Calculated properties

| formula | symmetry | case | theory | result |
|---|---|---|---|---|
| monoclinic As₂Se₃ | P2₁/c | germanium-on-selenium substitution (GeSe), 4e Wyckoff site, 2 As neighbours, mean distance 2.43 Å | HSE06 | distance from the Ge atom to its nearest neighbour, As (charge +4) 2.58 Å; displacement of the Ge atom from the lattice site (charge +4) 1.92 Å |
| luzonite-type AlGa₃As₄ | - | germanium-on-gallium substitution (GeGa), ordered phase of the alloy | DD-RSH-CAM | distance from the Ge atom to its nearest neighbour, As (charge +1) 2.45 Å; displacement of the Ge atom from the lattice site (charge +1) 0.00 Å; distance from the Ge atom to its nearest neighbour, As (charge -1) 2.47 Å; displacement of the Ge atom from the lattice site (charge -1) 1.41 Å |